| Compound | Symmetry | Method | Bulk modulus K [GPa] |
|---|---|---|---|
| MnCo2Ge | Fm-3m | r²SCAN | 215 |
| AsIn3O6 | R3 | SevenNet-0 (machine-learned potential) | 98 |
| Fe7Pt8Co | Cmmm | SevenNet-0 (machine-learned potential) | 189 |
| PbSi4Ge5 | I-4m2 | GGA-PBE | 62 |
| CaPbF4 | R-3m | SevenNet-l3i5 (machine-learned potential) | 69 |
| InAlO3 | R3m | GGA-PBEsol | 197 |
| ordered CdBeS1.5Se0.5 | Pmm2 | PET-MAD-S 1.6+D3(BJ) (machine-learned potential) | 74 |
| MgCoTe4 | P21/c | SevenNet-0 (machine-learned potential) | 55 |